Br2Cl2PdTl2 (space group Cmmm)
functional: r²SCAN+rVV10
E_above_hull: 10 meV atom⁻¹
energy of cohesion: 2.97 eV per atom
crystallographic density D_x: 5.68 g/cm^3
formation energy E_f calculated with spin–orbit coupling (SOC): -0.815 eV per atom

Ag6Fr4S5 (space group P31m)
functional: r²SCAN+rVV10
average QTAIM atomic volume of Fr: 43.8 Å^3
average QTAIM atomic volume of Ag: 28.2 Å^3
average QTAIM atomic volume of S: 32.3 Å^3

CaPd3Ge2 (space group P6/mmm)
functional: r2SCAN
shortest Pd–Ge bond length: 2.54 Å
shortest Ca–Ge bond length: 3.29 Å

RuMo2S4 (space group P-1)
functional: r2SCAN
r²SCAN bandgap excluding SOC: 0.68 eV

NbSnTi6 (space group Amm2)
functional: r2SCAN
elastic stiffness constant C44: 71.8 GPa
elastic stiffness constant C55: 30.1 GPa
elastic stiffness constant C66: 61.5 GPa

PtSbSr (space group P63/mmc)
functional: r²SCAN+rVV10
R(450 nm): 37 %
R(550 nm): 44 %
R(633 nm): 55 %
R(650 nm): 55 %

CuSi2Ti2 (space group C2/m)
functional: r2SCAN
elastic stiffness constant C44: 113 GPa
elastic stiffness constant C55: 95.5 GPa
elastic stiffness constant C66: 105 GPa
elastic stiffness constant C15: 14.4 GPa
elastic stiffness constant C25: -4.7 GPa
elastic stiffness constant C35: 3.2 GPa

Cr2F8Mo (space group C2/m)
functional: r²SCAN+U
volume: 13 A^3/atom